DFT results

BAl2InSb2As2 (P2) was studied in GGA-PBEsol, where its energy of mixing ΔE_mix (reference states: BAl3Sb2As2 and BIn3Sb2As2, both in space group Cmm2) equals 9.148 meV/atom.